Simulation summary

Calculations on FrTiCl3 (#12) with r2SCAN+U+rVV10 yield an electron density-of-states effective mass of 13 m_0, a NC (300 K) of 1.2e+21 cm^-3, a splitting between the lowest CB and the next like-spin CB of 0.03 eV, a hole effective mass mp* of 41 m_0, a density-of-states mass md* for holes of 20 m_0 and an effective density of states for holes at room temperature of 2.3e+21 cm^-3.

With r2SCAN+rVV10, we obtain for Cs2LiGaCl6 (#164) an electron density-of-states effective mass of 0.99 m_0, a NC (300 K) of 2.5e+19 cm^-3, an energy difference between the first and second conduction bands of 2.94 eV, a hole effective mass mp* of 2.7 m_0, a density-of-states mass md* for holes of 2.4 m_0 and an effective density of states for holes at room temperature of 9.1e+19 cm^-3.

With r2SCAN+rVV10, we obtain for BaAsS3 (#14) an electron density-of-states effective mass of 5.5 m_0, a NC (300 K) of 3.2e+20 cm^-3, an energy difference between the first and second conduction bands of 0.00 eV, a hole effective mass mp* of 2.2 m_0, a density-of-states mass md* for holes of 4.3 m_0 and an effective density of states for holes at room temperature of 2.2e+20 cm^-3.

Calculations on Tl2ReBr4Cl2 (#12) with r2SCAN+rVV10 yield an electron density-of-states effective mass of 1.4 m_0, a NC (300 K) of 4.1e+19 cm^-3, a splitting between the lowest CB and the next like-spin CB of 0.27 eV, a hole effective mass mp* of 2.4 m_0, a density-of-states mass md* for holes of 2.2 m_0 and an effective density of states for holes at room temperature of 8.4e+19 cm^-3.

Calculations on C14H10BrN3 (#9) with r2SCAN+rVV10 yield an electron density-of-states effective mass of 4.6 m_0, a NC (300 K) of 2.5e+20 cm^-3, an energy difference between the first and second conduction bands of 0.01 eV, a hole effective mass mp* of 4.2 m_0, a density-of-states mass md* for holes of 7.0 m_0 and an effective density of states for holes at room temperature of 4.7e+20 cm^-3.

With r2SCAN, we obtain for ordered Rb1.5Na0.5BO3 (#164) an electron density-of-states effective mass of 20 m_0, a NC (300 K) of 2.2e+21 cm^-3, a splitting between the lowest CB and the next like-spin CB of 0.00 eV, a hole effective mass mp* of 5.0 m_0, a density-of-states mass md* for holes of 8.3 m_0 and an effective density of states for holes at room temperature of 6e+20 cm^-3.

Calculations on KTlCu2Cl4 (#23) with r2SCAN+rVV10 yield an electron density-of-states effective mass of 3.7 m_0, a NC (300 K) of 1.8e+20 cm^-3, an energy difference between the first and second conduction bands of 1.05 eV, a hole effective mass mp* of 1.7 m_0, a density-of-states mass md* for holes of 1.7 m_0 and an effective density of states for holes at room temperature of 5.4e+19 cm^-3.

With r2SCAN+rVV10, we obtain for Ca3BiP (#11) an electron density-of-states effective mass of 0.22 m_0, a NC (300 K) of 2.5e+18 cm^-3, an energy difference between the first and second conduction bands of 0.37 eV, a hole effective mass mp* of 0.43 m_0, a density-of-states mass md* for holes of 2.1 m_0 and an effective density of states for holes at room temperature of 7.7e+19 cm^-3.

Calculations on Cs3YU2Te6 (#12) with r2SCAN+rVV10 yield an electron density-of-states effective mass of 0.68 m_0, a NC (300 K) of 1.4e+19 cm^-3, a splitting between the lowest CB and the next like-spin CB of 0.27 eV, an exchange splitting between the conduction band minima of the two spin channels of 0.26 eV, a hole effective mass mp* of 7.6 m_0 and a density-of-states mass md* for holes of 9.0 m_0.

With r2SCAN+rVV10, we obtain for CdAt2 (R-3m) an electron density-of-states effective mass of 0.44 m_0, a NC (300 K) of 7.3e+18 cm^-3, an energy difference between the first and second conduction bands of 2.26 eV, a hole effective mass mp* of 0.87 m_0, a density-of-states mass md* for holes of 5.6 m_0 and an effective density of states for holes at room temperature of 3.3e+20 cm^-3.

Calculations on LiCoCrO4 (#15) with r2SCAN+U yield an electron density-of-states effective mass of 4.6 m_0, a NC (300 K) of 2.4e+20 cm^-3, a splitting between the lowest CB and the next like-spin CB of 0.00 eV, a hole effective mass mp* of 5.8 m_0, a density-of-states mass md* for holes of 6.2 m_0 and an effective density of states for holes at room temperature of 3.9e+20 cm^-3.

Calculations on NiSO4 (Pmn21) with r2SCAN+U yield an electron density-of-states effective mass of 22 m_0, a NC (300 K) of 2.6e+21 cm^-3, a splitting between the lowest CB and the next like-spin CB of 0.00 eV, a hole effective mass mp* of 11 m_0, a density-of-states mass md* for holes of 11 m_0 and an effective density of states for holes at room temperature of 9.4e+20 cm^-3.

Calculations on RbLiTiSe3 (C2/c) with r2SCAN+rVV10 yield an electron density-of-states effective mass of 2.5 m_0, a NC (300 K) of 9.8e+19 cm^-3, an energy difference between the first and second conduction bands of 0.44 eV, a hole effective mass mp* of 0.55 m_0, a density-of-states mass md* for holes of 0.66 m_0 and an effective density of states for holes at room temperature of 1.4e+19 cm^-3.

With r2SCAN, we obtain for HfNF (R-3m) an electron density-of-states effective mass of 4.3 m_0, a NC (300 K) of 2.2e+20 cm^-3, an energy difference between the first and second conduction bands of 1.67 eV, a hole effective mass mp* of 1.4 m_0, a density-of-states mass md* for holes of 5.6 m_0 and an effective density of states for holes at room temperature of 3.3e+20 cm^-3.

Calculations on Li2Tl2NpSe4 (#12) with r2SCAN+rVV10 yield an electron density-of-states effective mass of 9.3 m_0, a NC (300 K) of 7.1e+20 cm^-3, a splitting between the lowest CB and the next like-spin CB of 0.01 eV, a hole effective mass mp* of 0.94 m_0, a density-of-states mass md* for holes of 0.86 m_0 and an effective density of states for holes at room temperature of 2e+19 cm^-3.

With r2SCAN, we obtain for SrAcTcN4 (#11) an electron density-of-states effective mass of 1.9 m_0, a NC (300 K) of 6.5e+19 cm^-3, an energy difference between the first and second conduction bands of 0.60 eV, a hole effective mass mp* of 4.7 m_0, a density-of-states mass md* for holes of 9.9 m_0 and an effective density of states for holes at room temperature of 7.9e+20 cm^-3.

Calculations on CsU(PO4)2 (#12) with r2SCAN+U yield an electron density-of-states effective mass of 6.8 m_0, a NC (300 K) of 4.4e+20 cm^-3, a splitting between the lowest CB and the next like-spin CB of 0.07 eV, an exchange splitting between the conduction band minima of the two spin channels of 0.21 eV, a density-of-states mass md* for holes of 28 m_0 and an effective density of states for holes at room temperature of 3.7e+21 cm^-3.

Calculations on molybdenum oxytrichloride (#14) with r2SCAN+U+rVV10 yield an electron density-of-states effective mass of 15 m_0, a NC (300 K) of 1.5e+21 cm^-3, a splitting between the lowest CB and the next like-spin CB of 0.00 eV, a hole effective mass mp* of 9.4 m_0, a density-of-states mass md* for holes of 11 m_0 and an effective density of states for holes at room temperature of 8.7e+20 cm^-3.

Calculations on Y3Si3O10F (P21/c) with r2SCAN yield an electron density-of-states effective mass of 0.65 m_0, a NC (300 K) of 1.3e+19 cm^-3, an energy difference between the first and second conduction bands of 0.23 eV, a hole effective mass mp* of 7.6 m_0, a density-of-states mass md* for holes of 10 m_0 and an effective density of states for holes at room temperature of 8.2e+20 cm^-3.

Calculations on C8H9BrN2O4 (#2) with r2SCAN+rVV10 yield an electron density-of-states effective mass of 11 m_0, a NC (300 K) of 9.6e+20 cm^-3, an energy difference between the first and second conduction bands of 0.03 eV, a hole effective mass mp* of 28 m_0, a density-of-states mass md* for holes of 15 m_0 and an effective density of states for holes at room temperature of 1.4e+21 cm^-3.

Calculations on ordered Na1.5Li0.5CeS3 (#12) with r2SCAN yield an electron density-of-states effective mass of 28 m_0, a NC (300 K) of 3.7e+21 cm^-3, an energy difference between the first and second conduction bands of 0.00 eV, a hole effective mass mp* of 3.8 m_0, a density-of-states mass md* for holes of 10 m_0 and an effective density of states for holes at room temperature of 8.4e+20 cm^-3.

With r2SCAN+rVV10, we obtain for AgMg2InSe4 (#121) an electron density-of-states effective mass of 0.17 m_0, a NC (300 K) of 1.8e+18 cm^-3, an energy difference between the first and second conduction bands of 1.58 eV, a hole effective mass mp* of 1.1 m_0, a density-of-states mass md* for holes of 2.9 m_0 and an effective density of states for holes at room temperature of 1.3e+20 cm^-3.

With r2SCAN+rVV10, we obtain for C19H20Ru (#2) an electron density-of-states effective mass of 9.2 m_0, a NC (300 K) of 7e+20 cm^-3, an energy difference between the first and second conduction bands of 0.00 eV, a hole effective mass mp* of 29 m_0, a density-of-states mass md* for holes of 14 m_0 and an effective density of states for holes at room temperature of 1.3e+21 cm^-3.

Calculations on YAc2MoO6 (P21/c) with r2SCAN+U yield an electron density-of-states effective mass of 2.2 m_0, a NC (300 K) of 8e+19 cm^-3, a splitting between the lowest CB and the next like-spin CB of 0.12 eV, a hole effective mass mp* of 5.2 m_0, a density-of-states mass md* for holes of 7.0 m_0 and an effective density of states for holes at room temperature of 4.7e+20 cm^-3.